Calculated properties

With DFT (r2SCAN), we obtain for Sc4PtGaO (Cmcm, #63) a L* (CIELAB colour) of 75, an a* (CIELAB colour) of -3, a CIELAB b* (+ yellow, − blue) of 7 and a C*_ab of 7.

With DFT (r2SCAN), we obtain for Pt3Ag2 (R-3m, #166) a L* (CIELAB colour) of 84, an a* (CIELAB colour) of 1, a CIELAB b* (+ yellow, − blue) of 7 and a C*_ab of 7.